First-principles data

When orthorhombic Zr6VZn5 [Cmmm, no. 65] is calculated with r²SCAN, the density of states at the Fermi level is 0.56 per eV per atom.

We ran r²SCAN on tetragonal Fe5NiIr4 [P4/mmm, no. 123] and found that its density of states at the Fermi level is 0.37 per eV per atom.

We ran r2SCAN+U on trigonal Cr2TaO6 [P-31m, no. 162] and found that its density of states at the Fermi level is 0.50 per eV per atom.

When Y2MgRu5B2 [P4/mbm] is calculated with r²SCAN, the density of states at the Fermi level is 0.88 per eV per atom.

We ran r²SCAN on Ti3CrCo2 [P4/mmm] and found that its density of states at the Fermi level is 0.61 per eV per atom.

We ran r²SCAN on CuNiTe4 [C2/m] and found that its density of states at the Fermi level is 0.44 per eV per atom.

We ran r²SCAN on Ni9Ga2Te [P4/mmm] and found that its density of states at the Fermi level is 0.64 per eV per atom.

We ran r²SCAN on monoclinic Ni7Pt5 [P2, no. 3] and found that its density of states at the Fermi level is 0.78 per eV per atom.

When orthorhombic Ba2AuIn2 [Amm2, no. 38] is calculated with r²SCAN, the density of states at the Fermi level is 0.58 per eV per atom.

When cubic PdTe [Fm-3m, no. 225] is calculated with r²SCAN, the density of states at the Fermi level is 0.56 per eV per atom.

When orthorhombic Ru5Al6Ge [Immm, no. 71] is calculated with r²SCAN, the density of states at the Fermi level is 0.19 per eV per atom.

We ran r²SCAN on tetragonal Co2NbIn [P4/mmm, no. 123] and found that its density of states at the Fermi level is 0.47 per eV per atom.

When tetragonal Sc5Ru4Rh [P4/mmm, no. 123] is calculated with r²SCAN, the density of states at the Fermi level is 0.59 per eV per atom.

We ran r²SCAN on orthorhombic Sc3CBi [Cmmm, no. 65] and found that its density of states at the Fermi level is 0.50 per eV per atom.

When Ag2Zn3 [I4/mmm] is calculated with r²SCAN, the density of states at the Fermi level is 0.21 per eV per atom.

We ran r²SCAN on monoclinic ScPd4In [C2/m, no. 12] and found that its density of states at the Fermi level is 0.35 per eV per atom.

We ran r²SCAN on tetragonal BaAu2Si2 [P4/nmm, no. 129] and found that its density of states at the Fermi level is 0.46 per eV per atom.

We ran r²SCAN on Hf9Re4Si [P63/mmc] and found that its density of states at the Fermi level is 0.61 per eV per atom.

We ran r²SCAN on rhombohedral YRh3H6 [R32, no. 155] and found that its density of states at the Fermi level is 0.25 per eV per atom.

When trigonal Sc3ZrC2S2 [P3m1, no. 156] is calculated with r²SCAN, the density of states at the Fermi level is 0.27 per eV per atom.

When tetragonal Rh5Pt4 [I4/mmm, no. 139] is calculated with r²SCAN, the density of states at the Fermi level is 1.60 per eV per atom.

We ran r²SCAN on tetragonal RuPd12Pt3 [P4/mmm, no. 123] and found that its density of states at the Fermi level is 1.31 per eV per atom.

When rhombohedral NiAgZn2 [R-3m, no. 166] is calculated with r²SCAN, the density of states at the Fermi level is 0.41 per eV per atom.

When AgRu(PO4)2 [C2/m] is calculated with r²SCAN, the density of states at the Fermi level is 0.10 per eV per atom.

We ran r²SCAN on Sc5Sn3Si [P63/mcm] and found that its density of states at the Fermi level is 0.54 per eV per atom.

When tetragonal CaPtSi3 [I4mm, no. 107] is calculated with r²SCAN, the density of states at the Fermi level is 0.27 per eV per atom.

We ran r²SCAN on tetragonal SrPdCuGa2 [P4/nmm, no. 129] and found that its density of states at the Fermi level is 0.50 per eV per atom.

When hexagonal Mg2IrSb [P63/mmc, no. 194] is calculated with r²SCAN, the density of states at the Fermi level is 0.22 per eV per atom.

We ran r²SCAN on cubic UCr2Al20 [Fd-3m, no. 227] and found that its density of states at the Fermi level is 0.47 per eV per atom.

When CuGa3 [Immm] is calculated with r²SCAN, the density of states at the Fermi level is 0.32 per eV per atom.

When tetragonal MgHfZr6 [P4/mmm, no. 123] is calculated with r²SCAN, the density of states at the Fermi level is 1.24 per eV per atom.

When InSn3 [I4/mmm] is calculated with r²SCAN, the density of states at the Fermi level is 0.42 per eV per atom.